DFT results

BeCdSi2As4 (space group I-4) was studied in MACE-MPA-0 (machine-learned potential) (remark: without LO-TO splitting), where its highest optical phonon frequency at Γ equals 439 cm^-1. Within PET-OMAD-S (machine-learned potential), ZnIn4As4S (space group R3m, No. 160) (remark: without LO-TO splitting) is found to have a highest optical phonon frequency at Γ of 298 cm^-1. Within GFN1-xTB (tight binding), Ag2CaCl4 (space group C2/m, No. 12) (remark: doubtful: it relaxed to a cell whose proportions differ from the given one's by over 8%; without LO-TO splitting) is found to have a highest optical phonon frequency at Γ of 259 cm^-1. Ca4As2HBr (space group R-3m) was studied in PBEsol+D3 (remark: without LO-TO splitting), where its highest optical phonon frequency at Γ equals 698 cm^-1.